DFT results

[PBE] Pb₃SSe₂(001) (space group Immm, No. 71), 6.5 Å thick layer: average nearest-neighbor distance = 2.975 Å, film thickness (nucleus to nucleus) = 4.231 Å, smallest interatomic separation = 2.918 Å
[PBEsol] Bi₂Sb₂S₃Te₃(010) (space group Cm, No. 8), 4.1 Å thick layer: average nearest-neighbor distance = 2.582 Å, film thickness (nucleus to nucleus) = 4.614 Å, smallest interatomic separation = 2.431 Å
[PBE] alpha-cristobalite-like CO₂(001), 7.1 Å thick layer: average nearest-neighbor distance = 1.324 Å, film thickness (nucleus to nucleus) = 7.184 Å, smallest interatomic separation = 1.185 Å
[PBE] MnLiS₂(112̄0) (space group R3̄m, No. 166), 5.3 Å thick layer (remark: not the ground state): average nearest-neighbor distance = 2.383 Å, film thickness (nucleus to nucleus) = 3.462 Å, smallest interatomic separation = 2.327 Å